Simulation summary

[r²SCAN+rVV10] hydroxylated α-Al2O3(0001), with 15.3 bridging OH per nm², reaction OH* + N2H4 → NHNH2* + H2O (surface group's replacement), 1.37 nm² cell (remark: not checked against measurements; a higher saddle may lie on the way; the path ends above the lowest product, and the step's own rise may be far lower; the product isn't quite the equation's): effective barrier with desorption included (largest climb from any state to a later one along the reaction path) = 3.68 eV
[HSE06-D3(BJ)//r²SCAN+rVV10 with a ωB97M-V cluster correction] α-cristobalite SiO2(101) with 4.9 single silanols per nm², reaction O-Al(OMe)2* + H2O → O-Al(OH)(OMe)* + MeOH (co-reactant's ligand exchange; following O-H* + Al(OMe)3 → O-Al(OMe)2* + MeOH; the grafted Al is bonded to one O and one OH of the surface), 1.63 nm² cell (remark: r2SCAN+rVV10 missed its lab check on barriers; the path ends above the lowest product, and the step's own rise may be far lower): effective barrier with desorption included (largest climb from any state to a later one along the reaction path) = 2.03 eV